Computed values

- PtRb$_2$Se$_2$ (Immm): r²SCAN+rVV10 electron density of states mass 2.5 m_e, effective density of conduction states at 300 K 9.7e+19 per cm³, distance to the next conduction band 2.07 eV, hole mass 1.4 m_e, hole density of states mass 2.4 m_e, effective density of valence states at 300 K 9.3e+19 per cm³
- Cl$_2$I$_2$K$_2$Sr (I4/mmm): r²SCAN+rVV10 electron density of states mass 0.38 m_e, effective density of conduction states at 300 K 6e+18 per cm³, distance to the next conduction band 0.75 eV, hole mass 3.7 m_e, hole density of states mass 5.2 m_e, effective density of valence states at 300 K 3e+20 per cm³
- Cd$_2$Cs$_2$SSe$_2$ (C2/m): r²SCAN+rVV10 electron density of states mass 0.27 m_e, effective density of conduction states at 300 K 3.5e+18 per cm³, distance to the next conduction band 1.22 eV, hole mass 1.4 m_e, hole density of states mass 2.2 m_e, effective density of valence states at 300 K 8.4e+19 per cm³
- Ca$_5$Ge$_2$P$_6$ (Pbam): DFT (r2SCAN) electron density of states mass 0.21 m_e, effective density of conduction states at 300 K 2.4e+18 per cm³, distance to the next conduction band 0.45 eV, hole mass 0.53 m_e, hole density of states mass 2.2 m_e, effective density of valence states at 300 K 8e+19 per cm³
- C$_6$H$_{13}$InO$_3$ (P1): r²SCAN+rVV10 electron density of states mass 2.4 m_e, effective density of conduction states at 300 K 9.2e+19 per cm³, distance to the next conduction band 0.14 eV, hole mass 19 m_e, hole density of states mass 13 m_e, effective density of valence states at 300 K 1.2e+21 per cm³
- Y2CuGe4O12 (P-1): DFT (r2SCAN) electron density of states mass 7.1 m_e, effective density of conduction states at 300 K 4.8e+20 per cm³, distance to the next conduction band of its spin 1.50 eV, distance to the conduction bottom of the other spin 1.45 eV, hole mass 3.9 m_e, hole density of states mass 4.1 m_e
- Cu$_2$GeMnS$_2$Te$_2$ (Fmm2): DFT (r2SCAN) electron density of states mass 0.81 m_e, effective density of conduction states at 300 K 1.8e+19 per cm³, distance to the next conduction band of its spin 0.55 eV, hole mass 0.58 m_e, hole density of states mass 1.0 m_e, effective density of valence states at 300 K 2.7e+19 per cm³
- Br$_6$K$_3$NaV (R$\bar{3}$m): r²SCAN+U+rVV10 electron density of states mass 0.42 m_e, effective density of conduction states at 300 K 6.9e+18 per cm³, distance to the next conduction band of its spin 0.09 eV, hole density of states mass 16 m_e, effective density of valence states at 300 K 1.6e+21 per cm³, distance to the next valence band of its spin 0.00 eV
- InMgSe$_3$Y (Cmcm): r²SCAN+rVV10 electron density of states mass 1.7 m_e, effective density of conduction states at 300 K 5.4e+19 per cm³, distance to the next conduction band 0.00 eV, hole mass 0.88 m_e, hole density of states mass 1.2 m_e, effective density of valence states at 300 K 3.3e+19 per cm³
- Ba$_2$MnNbO$_6$ (Pnma): r²SCAN+U electron density of states mass 3.0 m_e, effective density of conduction states at 300 K 1.3e+20 per cm³, distance to the next conduction band of its spin 0.00 eV, hole mass 1.2 m_e, hole density of states mass 1.3 m_e, effective density of valence states at 300 K 3.6e+19 per cm³
- Ca$_2$Li$_3$S$_6$U (C2/m): DFT (r2SCAN) electron density of states mass 16 m_e, effective density of conduction states at 300 K 1.7e+21 per cm³, distance to the next conduction band of its spin 0.00 eV, hole density of states mass 25 m_e, effective density of valence states at 300 K 3.2e+21 per cm³, distance to the next valence band of its spin 0.65 eV
- C12H12Cl2N4O4Pd (Cc): r²SCAN+rVV10 electron density of states mass 5.6 m_e, effective density of conduction states at 300 K 3.3e+20 per cm³, distance to the next conduction band 0.00 eV, hole density of states mass 21 m_e, effective density of valence states at 300 K 2.4e+21 per cm³, distance to the next valence band 0.00 eV